{"formula": "Sc3Hf2Ga3", "sg": "P63/mcm", "case": "no spin", "xc": "DFT (r2SCAN)", "average volume per atom [Å³/atom]": 20.5}
{"formula": "NiCaF5", "sg": "Immm", "xc": "r2SCAN+U", "average volume per atom [Å³/atom]": 13.8}
{"formula": "Cd2Ni6Y11", "sg": "Cm", "xc": "DFT (r2SCAN)", "average volume per atom [Å³/atom]": 23.6}
{"formula": "BaAuSeF", "sg": "Cmme", "xc": "DD-r2SCANH with spin-orbit coupling", "offset of the lowest direct gap above the band gap computed with DD-r²SCANH [eV]": 0.02}
{"formula": "CsNa5As2", "sg": "P3m1", "xc": "hybrid DFT (HSE06)", "computed Eg [eV]": 0.38}
{"formula": "SnLiCl3", "sg": "R3c", "xc": "r2SCAN+rVV10", "net magnetic moment μ [Bohr magnetons per atom]": 0.00}
{"formula": "Tl2SeO3", "sg": "P-3m1", "xc": "hybrid DFT (HSE06)", "computed Eg [eV]": 3.23}
{"formula": "AgK2I", "sg": "R-3m", "xc": "hybrid DFT (HSE06)", "computed Eg [eV]": 1.80}
{"formula": "ScBa2KTe4", "sg": "Cmmm", "xc": "hybrid DFT (HSE06)", "computed smallest direct band-gap energy Eg,dir [eV]": 1.93}
{"formula": "antiperovskite AuRb3O", "xc": "DFT (r2SCAN)", "K0 [GPa]": 19}
{"formula": "BeBF5", "sg": "Cmc21", "xc": "DFT (r2SCAN)", "clamped-ion permittivity ε∞ computed with the r2SCAN functional": 1.69}
{"formula": "InSb", "sg": "Immm", "xc": "DFT (r2SCAN)", "mass per unit volume [g/cc]": 7.15, "E_compound − E_competing phases [meV per atom]": 217, "cohesive energy (E_coh) [eV/atom]": 2.50, "D(EF) [per eV per atom]": 0.38, "lab value": "InSb (F-43m): cohesive energy 523 kJ/mol; InSb (cubic -43m, F-43m): density 5770 kg/m³"}
{"formula": "Ac2MgGeO6", "sg": "Fm-3m", "xc": "DFT (r2SCAN)", "net magnetic moment μ [Bohr magnetons per atom]": 0.00}
{"formula": "CuBeP", "sg": "P4/nmm", "case": "no spin", "xc": "DFT (r2SCAN)", "mass per unit volume [g/cc]": 4.60, "cohesive energy (E_coh) [eV/atom]": 3.92}
{"formula": "ZrVSe2", "sg": "P-3m1", "xc": "DFT (r2SCAN)", "net magnetic moment μ [Bohr magnetons per atom]": 0.00}
{"formula": "Rh3P2", "sg": "P-4m2", "xc": "DFT (r2SCAN)", "K0 [GPa]": 222}